DFT results

At the HSE06 level, LaIn$_3$S$_6$ (lanthanum indium sulfide) [P2$_1$/m, No. 11] shows a calculated energy gap of 1.97 eV.
At the r2SCAN+rVV10 level, ordered CdSnSb$_{1.5}$P$_{0.5}$ [C2, No. 5] shows a theoretical density of 5.60 g cm⁻³, a decomposition energy ΔE$_d$ (compound minus competing phases) of 17 meV/atom and an atomisation energy per atom of 2.75 eV per atom.
According to r2SCAN, ZrTaB$_4$ (zirconium tantalum boride) [P6/mmm, No. 191] has a bulk modulus K of 278 GPa.
According to r2SCAN+D4, HfNbBi$_2$ intermetallic [P2$_1$/m, No. 11] has a G of 21 GPa and an E of 55 GPa.
According to r2SCAN, FeCo$_2$Ni$_3$Pt$_3$ intermetallic [C2, No. 5] has a largest local moment of 3.24 μB, a net magnetization of 1.06 T, a magnitude of the spin polarisation P at the Fermi energy of 59 % and a magnetic energy difference ΔE = E$_{other}$ − E$_{FM}$ (lowest-energy other order) of 58.9 meV per magnetic atom.
According to r2SCAN, MgGa$_2$N$_2$ (magnesium gallium nitride) [P3m1, No. 156] has a calculated energy gap of 1.55 eV.
At the Meep, on r2SCAN level, ZrRuRhAl intermetallic [F-43m, No. 216] shows a pass-axis transmittance of the wire grid at 365 nm of 58 %.
According to r2SCAN+rVV10, TaO2 [C2/m] has a transport spin polarization (negative if minority spins dominate) of 0.00 %, an rms electron velocity at the Fermi level of 4.35 10⁵ m/s, a smallest principal plasma frequency of 1.41 eV, a resistivity scaling figure of merit ρ$_0$ × λ of 40.0 10⁻¹⁶ Ω m², a (ρλ)_min (best transport axis) of 23.5 10⁻¹⁶ Ω m² and a worst-axis ρλ product of 82.6 10⁻¹⁶ Ω m².